With rev-vdW-DF2, we obtain for ordered MgSn<sub>0.5</sub>Ge<sub>0.5</sub>O<sub>2</sub> (space group #8) a formation energy per atom of -1.90 eV/atom.